Calculated properties

cubic Fe4 Mn1 V1 (space group No. 216) / BEEF-vdW (remark: doubtful) / net moment 1.73 μB per atom
tetragonal C1 Mn2 Si2 Ti2 (space group No. 139) / GGA-PBEsol / net moment 0.27 μB per atom
TiFe4Al8 (space group I4/mmm), at 5 GPa / GGA-PBEsol / net moment 0.35 μB per atom
orthorhombic Fe1 O4 V1 (space group No. 65) / GGA-PBEsol (remark: doubtful) / net moment 0.26 μB per atom